{"formula": "CeBa2Li2Se5", "sg": "C2/m, #12", "xc": "r²SCAN+rVV10", "effective mass of electrons [m₀]": 21.00}
{"formula": "Ga2Ni3Y", "sg": "P6/mmm, #191", "xc": "r2SCAN", "ρλ along the worst axis [×10⁻¹⁶ Ω m²]": 41.6}